{"formula": "Mn3OF5", "sg": "C2/m", "xc": "r²SCAN+U", "elastic shear modulus [GPa]": 35, "Young's modulus [GPa]": 93}
{"formula": "ScVCl6", "sg": "P-31c, #163", "xc": "DFT (r2SCAN)", "density [g/cm³]": 2.47, "ΔE vs. competing phases [meV per atom]": 9, "E_coh [eV/atom]": 4.09}
{"formula": "Mg4NiIn", "sg": "Immm, #71", "case": "(013) slab, treated as non-magnetic", "xc": "DFT (r2SCAN)", "workfunction [eV]": 3.63}
{"formula": "indium antimonate", "sg": "P2_1/c, #14", "xc": "DD-r²SCANH with spin-orbit coupling", "difference between the lowest direct and fundamental band gaps (E_dir − Eg) in DD-r2SCANH [eV]": 0.00}
{"formula": "PdAu4In2", "sg": "Cmmm, #65", "xc": "DFT (r2SCAN)", "heat of formation [eV/atom]": -0.24}
{"formula": "Na4IrO4", "sg": "I4/m, #87", "xc": "DFT (r2SCAN)", "largest local moment [μ_B]": 1.17, "magnetic polarization J [T]": 0.00, "energy of the lowest non-ferromagnetic order relative to the ferromagnetic state [meV per magnetic atom]": -9}
{"formula": "NiSn(BO3)2", "sg": "R-3, #148", "xc": "Boltzmann equation in r²SCAN+U", "remark": "without scattering by spins", "ratio of κph along the most conductive direction to that along the least conductive (300 K, Boltzmann equation, r²SCAN+U)": 1.25, "lattice thermal conductivity along the least conductive direction at 300 K (BTE, r2SCAN+U) [W m⁻¹ K⁻¹]": 14.60, "average lattice thermal conductivity at 300 K from the Boltzmann transport equation with r2SCAN+U [W m⁻¹ K⁻¹]": 17.08}
{"formula": "CuAu-ordered In0.5Al0.5As", "xc": "HSEsol", "average volume per atom [Å³/atom]": 24.9}
{"formula": "CaBi4O9", "sg": "P2/c", "xc": "AMSET without the carriers' screening of phonons (r²SCAN's bands fitted to HSE06's, with spin-orbit coupling)", "AMSET-calculated electron mobility μe at 900 K [cm²/Vs]": 1, "(S²σ)_max (n-type, T = 900 K, AMSET) [μW/(cm K²)]": 1.8, "AMSET-predicted Seebeck coefficient α at 900 K for 10¹⁹ cm⁻³ electron doping [uV/K]": -486, "peak n-type ZT at 900 K with an assumed lattice thermal conductivity": 0.15, "AMSET electron mobility along the second-best axis at 900 K [cm²/Vs]": 1, "polar optical phonon scattering rate of electrons in the pure crystal at 900 K [per ps]": 751.9}
{"formula": "Zr6MnBi2", "sg": "P-62m", "xc": "DFT (r2SCAN)", "mean imaginary relative permittivity ε″ due to interband transitions in the 800–2500 nm range": 36.3, "volume-normalized absorption cross-section of a small spherical particle in water, averaged over λ = 700–1350 nm [μm² per μm³]": 4.6, "volume-normalized absorption cross-section of a small spherical particle in water, averaged over λ = 400–700 nm [μm² per μm³]": 14.1}
{"formula": "Ca2P2Se6", "sg": "P2_1/c, #14", "xc": "derived from AMSET without the carriers' screening of phonons (r²SCAN's bands fitted to HSE06's, with spin-orbit coupling), and from the phonons' Boltzmann equation (r²SCAN)", "maximum n-type thermoelectric figure of merit at 600 K (κL scaled from 300 K)": 0.4522}
{"formula": "Ca3SnSe4", "sg": "P4/mmm, #123", "xc": "DFT (r2SCAN)", "average volume per atom [Å³/atom]": 26.5}
{"formula": "Ta2Fe3Ga", "sg": "P6_3/mmc, #194", "case": "(20-21) slab", "xc": "DFT (r2SCAN)", "surface energy [J/m²]": 2.68}
{"formula": "V3Zn", "sg": "Cmmm", "xc": "DFT (r2SCAN)", "density [g/cm³]": 6.77, "ΔE vs. competing phases [meV per atom]": 8, "total density of states (TDOS) at EF [per eV per atom]": 0.88}
{"formula": "Mg3V2O8", "sg": "Cmce", "xc": "r²SCAN+U", "elastic shear modulus [GPa]": 71, "Young's modulus [GPa]": 178}
{"formula": "pyrochlore iridate Y2Ir2O7", "xc": "DFT (r2SCAN)", "average volume per atom [Å³/atom]": 11.9}
{"formula": "ordered Hf0.75Ti0.25O2", "sg": "P-1, #2", "xc": "DD-r²SCANH with spin-orbit coupling", "difference between the lowest direct and fundamental band gaps (E_dir − Eg) in DD-r2SCANH [eV]": 0.06}
{"formula": "MgPd6Tl", "sg": "Fm-3m, #225", "xc": "DFT (r2SCAN)", "ratio of the second-largest to the largest principal plasma energy": 1, "fraction of incident solar radiation absorbed by a flat surface [%]": 35, "visible light transmittance of a film 10 nm thick [%]": 22, "plasmonic FOM (−Re ε/Im ε) at 633 nm": 0.27, "spectral reflectance at 633 nm [%]": 62, "reflectance difference between polarizations at 633 nm [points]": 0}
{"formula": "Lu2CdO4", "sg": "Pnma, #62", "case": "temperature: 300", "xc": "DFT (r2SCAN)", "largest eigenvalue of κ_lat (r2SCAN, phonon BTE, T = 300 K) [W m⁻¹ K⁻¹]": 2.70, "κL (avg., isotopically pure, 300 K, r2SCAN-BTE) [W m⁻¹ K⁻¹]": 1.61, "r2SCAN BTE 4ph share of heat-carrying phonon scattering at T = 300 K [%]": 15.7, "MFP below which phonons contribute 50% of κ_lat at 300 K (r²SCAN, BTE) [nm]": 2.3, "BTE-calculated LTC along the a axis at 300 K using r2SCAN [W m⁻¹ K⁻¹]": 1.20, "BTE-calculated b-direction phonon thermal conductivity κph at 300 K in r2SCAN [W m⁻¹ K⁻¹]": 2.70}
{"formula": "NaErF4", "sg": "I41/amd", "case": "(111) surface", "xc": "DFT (r2SCAN)", "surface energy [J/m²]": 0.59}
{"formula": "Rh2In5", "sg": "C2/m, #12", "case": "(20-3) slab", "xc": "r²SCAN+rVV10", "workfunction [eV]": 4.21}
{"formula": "InAs2Te4", "sg": "R-3m", "xc": "r²SCAN+rVV10", "elastic shear modulus [GPa]": 17, "Young's modulus [GPa]": 45}
{"formula": "ordered Cd0.2Zn0.8Te", "sg": "I-4, #82", "case": "temperature: 300, mass of: Cd, mass: 65.4", "xc": "Boltzmann equation in PET-MAD, on a structure that the potential relaxed and DFT didn't, with Cd's mass set to 65.4", "proportion of lattice thermal conductivity due to intermode tunnelling at 300 K (Boltzmann transport, ML interatomic potential, modified mass for one element) [%]": 0.88, "Γ_4ph/Γ_total of heat-carrying modes (300 K, MLIP-based BTE, modified mass for one element) [%]": 26.0, "mean free path above which phonons carry half of the heat at 300 K (Boltzmann transport equation, machine-learned potential, altered mass for one element) [nm]": 505.0, "lattice thermal conductivity along the a axis at 300 K from the Boltzmann transport equation using a machine learning interatomic potential, with the mass of one element altered [W m⁻¹ K⁻¹]": 16.21, "MLIP-based phonon thermal conductivity in the b direction at 300 K from Boltzmann transport theory with one element's mass artificially altered [W m⁻¹ K⁻¹]": 16.21, "lattice thermal conductivity along the c axis at 300 K (BTE, machine-learning potential) with the atomic mass of one element changed [W m⁻¹ K⁻¹]": 14.85}
{"formula": "GaNbO4", "sg": "C2/m", "xc": "DFT (r2SCAN)", "bulk modulus [GPa]": 188}